| crystal | symmetry | theory | remark | E_form [eV per atom] |
|---|---|---|---|---|
| AgZn2Ga | R3m | RPA@r²SCAN | - | 0.0 |
| rhombohedral Zn2CuCa | No. 160 | PET-MAD-S 1.6 (machine-learned potential) | - | -0.2 |
| orthorhombic CoIr2Ru2 | No. 71 | GGA-PBEsol | - | 0.0 |
| tetragonal ZnRu4La2Ge3 | No. 115 | GGA-PBEsol | - | -0.5 |
| Sc4NbTe4 | C2/m | PET-MAD-S 1.6 (machine-learned potential) | - | -1.0 |
| Al3Sc2Au2Zn | P-4m2 | SevenNet-l3i5 (machine-learned potential) | - | -0.6 |
| monoclinic CoPt3Fe2 | No. 12 | GGA-PBEsol | - | -0.2 |
| FrRb3Br4 | Cmmm | GGA-PBEsol | - | -1.8 |
| trigonal Zr3TeSe5 | No. 157 | r²SCAN | doubtful: it includes the strain energy of another functional's geometry | -1.5 |
| trigonal SnTiO | No. 156 | r²SCAN+rVV10 | - | -1.6 |
| InAl3BiAs3 | Pm | r²SCAN | - | -0.4 |
| triclinic Ga5Al3Si4O20 | No. 1 | r²SCAN | - | -2.7 |
| orthorhombic Al2GaNiAg2Ti3 | No. 38 | GGA-PBEsol | - | -0.3 |
| hexagonal Ni2SrGe | No. 194 | GAM | - | -0.2 |
| In2Al4AsP3Sb2 | C2 | TPSS | doubtful: it includes the strain energy of another functional's geometry | -0.3 |
| Ba3MgO | Pm-3m | DFT-LDA | - | -1.1 |
| hexagonal ScYCS | No. 187 | HSE | - | -1.5 |
| orthorhombic MoHf2CN2 | No. 44 | HSE | doubtful: it includes the strain energy of another functional's geometry | -1.1 |
| orthorhombic VSi | No. 62 | optB88-vdW | doubtful: it includes the strain energy of another functional's geometry | -0.3 |
| tetragonal SnScY | No. 129 | vdW-DF-cx | - | -0.7 |
| tetragonal AuZr2Mg | No. 99 | GGA-PBEsol | - | -0.3 |
| monoclinic AlIn2YN4 | No. 6 | GGA-PBEsol | - | -0.7 |
| monoclinic Zn6Te5S | No. 8 | rVV10 | - | -0.4 |
| tetragonal PtMo3GeSi3 | No. 99 | HSE | - | -0.1 |